compound	space group	system	functional	result
gamma′-AlNi₃	Pm-3m, No. 221	+0.8% biaxial strain in the (001) plane	r2SCAN	lowest optical-branch frequency at the BZ center (negative for an imaginary mode) 213.6 cm^-1
LaInRb₂S₄	P2/m, No. 10	-	r2SCAN	lowest optical-branch frequency at the BZ center (negative for an imaginary mode) 57.19 cm^-1; ε_∞ (isotropic average) 4.845; static refractive index n(0) averaged over directions 2.201
CuIn3As2S2	P-4m2	on the lattice of CuIn3P2S2	PBEsol	computed VBM–CBM gap 0.00 eV
HfTi4Mn	C2/m	-	r2SCAN	lattice constant a 9.591 angstrom; b-axis length 4.475 angstrom; c-axis lattice parameter 5.515 angstrom; theoretical density 7.077 g/cm3; mean nearest-neighbour (NN) spacing 2.552 angstrom; ∠(a, c) of the conventional cell 122.6 °